Computed values

Ca4GeN4 (P21/c), Ge on N's site, site 4e at 0.4 0.52 0.61 by r²SCAN with HSE06 band edges (remark: further charges may be stable) => PL FWHM (300 K, hole capture, initial charge -1) 0.44 eV
NaCuZr2F11(011) slab (#2), terminated by half a layer of F over 2 F by DFT (r2SCAN) => surface relaxation Δz of the outer F atoms (relative to the slab center, outward positive) -0.18 angstrom